Task: estimate the PBEsol+U result for the calcium tantalum oxide CaTa$_2$O$_6$ (No. 12) (remark: doubtful).
Answer: harmonic average of the effective mass of holes over crystal directions 1.357 m0

Task: estimate the DFT (r2SCAN) result for the scandium yttrium gallium nitride ScY$_3$Ga$_2$N$_6$ (No. 156) (remark: doubtful).
Answer: harmonic average of the effective mass of holes over crystal directions 2.378 m0

Task: estimate the r2SCAN+D3(BJ) result for the potassium lanthanum oxide KLaO$_2$ (No. 166) (remark: doubtful).
Answer: harmonic average of the effective mass of holes over crystal directions 1.536 m0

Task: estimate the DFT (r2SCAN) result for Th4N4Cl3F (Cm).
Answer: harmonic average of the effective mass of holes over crystal directions 1.074 m0 and maximum phonon frequency at Γ (simulation cell) 614.6 cm⁻¹

Q: What does DFT (r2SCAN) give for TiSi$_3$C$_4$ (No. 160)?
A: The harmonic average of the effective mass of holes over crystal directions is 0.700 m0.

Task: estimate the N12 result for the lutetium yttrium oxide LuYO$_3$ (No. 11) (remark: doubtful).
Answer: harmonic average of the effective mass of holes over crystal directions 1.494 m0

Q: What does PBEsol+D3(BJ)-ATM give for Al3InO4 (Amm2)?
A: The harmonic average of the effective mass of holes over crystal directions is 0.965 m0 and the maximum phonon frequency at Γ (simulation cell) is 710.0 cm⁻¹.

Q: What does optPBE-vdW give for Cu$_2$Sc$_2$SO$_3$ (No. 8)?
A: The harmonic average of the effective mass of holes over crystal directions is 1.000 m0.

Task: estimate the DFT (r2SCAN) result for In2BAl2N5 (R3m).
Answer: harmonic average of the effective mass of holes over crystal directions 0.589 m0

Task: estimate the DFT (PBEsol) result for AgHg$_2$BSe$_2$S$_2$ (No. 31).
Answer: harmonic average of the effective mass of holes over crystal directions 0.136 m0, isotropic shear modulus μ (Hill approximation) 20.98 GPa, VRH-averaged elastic modulus E 56.87 GPa, maximum phonon frequency at Γ (simulation cell) 657.6 cm⁻¹, E$_{mix}$ (ref. AgHg$_2$BS$_4$ and AgHg$_2$BSe$_4$, both Pmn21) -7.466 meV per atom and polycrystalline Poisson's ratio ν (Hill average) 0.355

Task: estimate the DFT (r2SCAN) result for the rubidium potassium magnesium chloride RbKMgCl$_4$ (No. 107).
Answer: harmonic average of the effective mass of holes over crystal directions 2.356 m0

Task: estimate the HISS result for MnRe3Ga4Si4 (I4mm) (remark: doubtful).
Answer: harmonic average of the effective mass of holes over crystal directions 0.289 m0